Calculated properties

Task: estimate the CCSD(T)//ωB97X-D3(BJ) result for the gas-phase dissociation OEt → C2H5 + O (parent molecule: ethoxyl radical) (remark: not checked against measurements; a structure keeps a stray imaginary mode).
Answer: ΔE_diss(0 K) 3.88 eV

Q: What does TASK on r²SCAN geometries give for ZnO (P63mc) with Ge on 1.39% of the Zn sites (5.9×10²⁰ cm⁻³) (periodic array of neutral dopants, at the undoped r2SCAN lattice, no spin-orbit coupling) (remark: not checked against measurements)?
A: The ΔE_VBM (doped minus undoped, host cores aligned) is -0.017 eV, the valence-band-edge spectral weight after doping is 94 %, the percentage contribution of germanium to the valence band maximum (VBM) is 0.0 %, the CBM energy of the doped crystal relative to the pristine CBM, after alignment at the host cores is -0.158 eV, the retained spectral weight at the conduction band minimum (CBM) is 95 % and the Ge character of the CBM is 2.6 %.

Q: What does scalar-relativistic MP2 give for the Li–Cl pair (neutral atoms, isolated) (zero of energy at infinitely separated atoms, lowest electronic state obtained) (remark: not checked against measurements; less sure, as one determinant describes the pair poorly)?
A: The V(r = 0.05 Å) is 10454.8 eV, the V(r = 0.07 Å) is 6681.2 eV and the V(r = 0.1 Å) is 3984.5 eV.

Q: What does DFT-r2SCAN give for an O atom (bonded to 2 In and 1 Ga; 3.69 Å from the defect) at an O vacancy (charge +2; the missing O was bonded to 1 In and 2 Ga; nearest metals Ga at 2.3 Å, Ga at 2.3 Å, Ga at 2.6 Å, Ga at 2.8 Å and In at 3.1 Å) in amorphous In-Ga oxide (In:Ga = 1:1) (remark: not checked against measurements; a learned potential made the glass; without the cell's charged background, about 0.2 eV higher per unit of positive charge; with the core hole its sign may differ)?
A: The O 1s BE shift (initial state only) vs. mean O BE of the defect-free film is 0.22 eV and the O 1s binding energy shift in the initial-state approximation, relative to the same atom without the defect is 0.27 eV.